First-principles data

According to r2SCAN meta-GGA, ScPdSn [#190] has a ΔH$_f$ of -0.88 eV atom⁻¹.
According to r²SCAN's bands fitted to HSE06's (with spin-orbit coupling), chalcopyrite BeSiSb2 [I-42d] has a band-gap energy of the bands employed, from HSE06 with spin-orbit coupling (SOC) of 0.63 eV.
At the r²SCAN+rVV10 level, RbIn5S8 [C2/m] shows a calculated E$_g$ of 1.96 eV.
According to r²SCAN+U, manganese antimonate [#162] has a bulk modulus of 130 GPa.